Computed values

Q: What does LDA give for ordered ZrSe0.5Te1.5 (P-3m1)?
A: The computed band gap is 0.00 eV.

Q: What does HSE06 give for ordered Cd0.2Zn0.8Se0.8Te0.2(100) surface (I-4m2) (6.2-Å-thick slab)?
A: The ionization potential is 5.84 eV.

Task: estimate the r2SCAN result for SrCuGa2Al (I-4m2).
Answer: energy of formation -0.40 eV per atom

Q: What does MS1 give for a neutral aluminum vacancy (V_Al) in GaAlBN3 (P21) (supercell size: 36 atoms, reference: pure elements) (remark: doubtful: it includes the strain energy of another functional's geometry)?
A: The defect formation energy is 7.30 eV.

Task: estimate the HSE12s result for ruthenium at the chromium position (Ru_Cr) in L12 CrPt3 (1 of 8 replaced) (remark: doubtful).
Answer: net spin moment of the cell 36.43 μB

Task: estimate the r2SCAN result for Cu2SnS2Se(110) surface (Cmc21) (11.6-Å-thick slab).
Answer: electron affinity 4.86 eV

Q: What does SG4 give for BaHfS3(001) surface (Pnma) (6.9-Å-thick slab) (remark: doubtful: the cells may differ in a second way, such as a distortion that only some of them made, so their differences needn't come from the stated change)?
A: The electron affinity is 4.05 eV.

Q: What does PBEsol give for selenium at the phosphorus position (Se_P) (next to 3 Nb and 3 Ti) in TiNb3C2P2 (P3m1) (1 of 8 replaced)?
A: The substitution energy is 0.27 eV.

Task: estimate the r2SCAN result for VMo2 (C2/m).
Answer: energy of formation -0.13 eV per atom

Task: estimate the LDA result for the (100) surface of YSc2Sb3 (I4/mmm) (6.3 Å film) (remark: doubtful: it includes the strain energy of another functional's geometry).
Answer: surface energy 1.35 J/m²

Task: estimate the r2SCAN+SOC result for Ba2PtCu (R3m).
Answer: density of states within about 0.2 eV of the Fermi level 0.839 states/eV per atom

Q: What does PBEsol give for the (001) surface of InP (P42/mnm) (6.2 Å film)?
A: The computed band gap is 0.47 eV.
In the lab, InP (F-43m) shows a band gap of 1.3 eV (p-type).